Formula & System & Functional & Remark & log10 of the gas pressure in bar at 25 °C & log10 of the gas pressure in bar at 100 °C & log10 of the gas pressure in bar at 400 °C \\
\hline
an extra N atom in amorphous W64B20N16 & mean over cells, most stable site half filled in equilibrium with ideal N2 gas & PBEsol on rescaled r²SCAN geometries & not checked against measurements; a site's energy may be too low, if the glass itself settled; a most stable site has a host atom moved to another place, and a lower one may have been missed; a cell of the glass isn't fully settled; a learned potential made the glass & -40.5 & -30.5 & -12.9 \\
one sulfur atom introduced into the amorphous TiN structure & mean over supercells, 50 % occupancy of the lowest-energy site vs. ideal triplet S$_2$ gas & PBEsol on rescaled r²SCAN geometries & not checked against measurements; a site's energy may be too low, if the glass itself settled; a most stable site has a host atom moved to another place, and a lower one may have been missed; a learned potential made the glass & -99.3 & -77.3 & -38.5 \\
an extra F atom in amorphous Ti35Al15N50 & mean over cells, most stable site half filled in equilibrium with ideal F2 gas & PBEsol on rescaled r²SCAN geometries & not checked against measurements; a cell of the glass isn't fully settled; a most stable site has a host atom moved to another place, and a lower one may have been missed; a learned potential made the glass & -153.8 & -121.1 & -63.3 \\
an extra F atom in amorphous Ti47N33O20 & mean over cells, most stable site half filled in equilibrium with ideal F2 gas & PBEsol on rescaled r²SCAN geometries & not checked against measurements; a site's energy may be too low, if the glass itself settled; a most stable site has a host atom moved to another place, and a lower one may have been missed; the glass itself settled at a site, which makes this unsure; a cell of the glass isn't fully settled; a learned potential made the glass & -151.5 & -119.4 & -62.5 \\